Calculated properties

Ga3As2N (space group I-4m2) was studied in MACE-MPA-0 (machine-learned potential), where its volume equals 19.1 Å³ per atom. Within PBEsol, the (001) surface of HAlO2 (space group Pa-3) (7.1 Å film) is found to have a γ_surf of 1.00 J/m2. In experiments on HAlO2 (boehmite, Cmcm), the mean surface energy is 0.5 J/m² (surface enthalpy). thortveitite-type Cd2V2O7(110) (5.5-Å-thick slab) was studied in B3LYP, where its EA equals 4.14 eV. Within PBE+D3, a neutral Zn monovacancy in ordered Mg0.5Zn0.5O (space group P3m1) (36-atom supercell at -4.5% (0001) epitaxial strain) is found to have a net spin magnetic moment per cell of 1.995 μ_B and a largest atomic spin magnetic moment of 0.331 μ_B.